Simulation summary

| crystal | case | theory | remark | result |
|---|---|---|---|---|
| hydroxylated α-cristobalite SiO2(101) with 4.9 single silanols per nm² | reaction O-SiH3* + H2O → O-SiH2(OH)* + H2 (co-reactant's ligand exchange; following O-H* + SiH3(NiPr2) → O-SiH3* + HNiPr2; the grafted Si is bonded to one O of the surface), 1.63 nm² cell | transition-state theory on r2SCAN+rVV10 | this method missed its lab check on barriers | log10 k (s⁻¹) for barrier crossing from the adsorbed state, 300 °C 1.2; log10 k (s⁻¹) for barrier crossing from the adsorbed state, 400 °C 2.6 |
| chlorine-terminated Si(001)-2×1 surface, in-plane strain +3.0% (positive = tensile) | reaction SiCl2(g) + Cl* → SiCl3* (insertion in a surface bond) at a surface Si atom, 2.51 nm² cell | transition-state theory on HSE06-D3(BJ)//r2SCAN+rVV10 | not checked against measurements | log10 k (s⁻¹) for barrier crossing from the adsorbed state, 800 °C 10.3; log10 k (s⁻¹) for barrier crossing from the adsorbed state, 1000 °C 10.5 |